formula	symmetry	method	enthalpy of formation [eV per atom]
hexagonal V3Ta2Ge	No. 194	DFT (r2SCAN)	-0.3
TiNb3O6	R-3	DFT (r2SCAN)	-2.8